Calculated properties

| formula | system | functional | remark | transition level above valence band of 4H-SiC (+1/0) [eV] | transition level below conduction band of 4H-SiC (+1/0) [eV] | transition level above valence band of amorphous SiO2 (+1/0) [eV] | transition level below conduction band of amorphous SiO2 (+1/0) [eV] |
|---|---|---|---|---|---|---|---|
| a Si vacancy near the interface of SiO2 on 4H-SiC(11-20) | 2.3 Å into the 4H-SiC from interface 1, at a site bonded to 4 C | HSE06 | one site in one model; the defect moves or rebonds away from this site; its rebonding leaves an atom further out short of a bond; a broken-symmetry spin state; this method missed its lab check | 1.86 | 1.27 | 4.26 | 3.21 |